LAK on r2SCAN geometries gives an O atom (bonded to 3 In and 1 Ga; 2.99 Å from the defect) at interstitial H (charge -1; as H on metal; nearest metals Zn at 1.6 Å, Zn at 1.8 Å, Ga at 2.6 Å, Zn at 2.7 Å and In at 3.2 Å) in amorphous InGaZnO4 (remark: such values missed their lab check; a learned potential made the glass; usually not the lowest form at this charge) a quadrupole coupling C_Q of ¹⁷O of -2.58 MHz.